The (10-10) face of CGeSi2 in P6_3mc (11.8 Å film) was studied in DFT-PBEsol, where its E_surf equals 0.40 J m-2.
Within DFT-PBEsol, the (001) face of orthorhombic platinum monosilicide in Pnma (11.9 Å film) is found to have an E_surf of 1.72 J m-2.
Within SevenNet-0 (machine-learned potential), the (11-20) face of AgAl2Cu in R3m (5.8 Å film) is found to have an E_surf of 0.96 J m-2.
The (11-20) face of hcp rhenium (12.4 Å film) was studied in EAM (force field), where its E_surf equals 2.94 J m-2.